First-principles data

PBEsol+D3(BJ) run on beta-cristobalite silicon(IV) oxide (I-42d, tetragonal) finished: bulk modulus = 24 GPa; vs experimental value: SiO2 (amorphous): bulk modulus = 38 GPa (293 K)
DFT (PBEsol) run on CaPb4S5 (I4/m, tetragonal) finished: hole mass (harmonic mean over directions) = 0.339 m_e, median energy of the optical transitions = 3.207 eV
DFT-LDA run on C7H9NO2S (P1, triclinic) finished: calculated band gap = 3.98 eV
r2SCAN meta-GGA run on ordered Na0.5Li0.5Sn2Cl5 (I422, tetragonal) finished: density = 3.388 g/cm³, mean distance to the nearest neighbour = 2.668 Å, lattice constant a = 7.893 Å, lattice constant c = 13.52 Å, mean distance from the Na site to its 10 nearest neighbours = 3.387 Å
AM05 run on Ga2AsBi (I-42d), at 1.5 GPa finished: volume = 26.7 Å³/atom
MACE-MPA-0 (machine-learned potential) run on SrAg2GeS2Se2 (P1, triclinic) finished: volume = 24.4 Å³/atom
HSE06 hybrid DFT run on CdAg4As2 (R-3m) finished: calculated band gap = 0.00 eV
r2SCAN meta-GGA run on Mn3CoNi4 (I4/mmm, tetragonal), on the lattice of Mn3PtNi4 finished: density of states within about 0.2 eV of the Fermi level = 0.561 states/eV per atom, spin polarisation near the Fermi level = -44.35 %, largest spin moment on one atom = 3.577 μB
r2SCAN meta-GGA run on MnFe5Pd2 (Pmmm), +2% biaxial strain in the (001) plane finished: longest distance from Fe to its first shell of neighbours = 3.123 Å, strain normal to the (001) plane = -2.873 %
MS0 run on Zr3Ir2Cu (P4/mmm, tetragonal) finished: density of states within about 0.2 eV of the Fermi level = 0.659 states/eV per atom
WC run on SrMoWS6 (C2/m, monoclinic) (remark: doubtful: it includes the strain energy of another functional's geometry) finished: formation energy = -0.95 eV/atom
r2SCAN meta-GGA run on Sn2TiO4 (P42/mbc), +1.5% uniaxial strain along [110] finished: mean electron effective mass = 1.31 m_e